Computed values

amorphous indium-gallium oxide (3:1 In:Ga), O atom (bonded to 1 In and 2 Ga; to 2 In and 2 Ga without the defect; 2.62 Å from the defect) at an O vacancy (charge 0; the missing O was bonded to 1 In and 2 Ga; nearest metals Ga at 1.5 Å, In at 1.9 Å, Ga at 2.4 Å, Ga at 2.7 Å and Ga at 3.5 Å); LAK on r2SCAN geometries (remark: such values missed their lab check; a learned potential made the glass); ¹⁷O quadrupole coupling C_Q (eQV_zz/h) 4.51 MHz
amorphous oxide with a metal composition of In:Ga:Zn = 4:2:3, O atom (bonded to 2 In and 2 Zn at 2.09 to 2.14 Å), defect-free, quenched sample 2; r2SCAN with semicore states (remark: such values missed their lab check; a learned potential made the glass); ¹⁷O quadrupole coupling C_Q (eQV_zz/h) 2.38 MHz